crystal; symmetry; functional; remark; direction-averaged hole mass mh (harmonic mean) [m0]
CsAgO2; Pmmm; MGGAC; doubtful; 2.055
SnTiO3; I4/m; TPSS; -; 0.750